oxygen interstitial close to the amorphous ZrO2/amorphous Al2O3 interface, 5.3 Å inward from interface 1 in amorphous ZrO2, bonded to 1 O + 2 Zr at q = +2 and to 3 Zr at q = -2
functional: TASK
remark: one site in one model; the glass itself may hold the carrier; the same calculation in HSE06 missed its lab check
Fermi level above the amorphous ZrO2 VBM at which charge states +1 and 0 have equal formation energy: 0.80 eV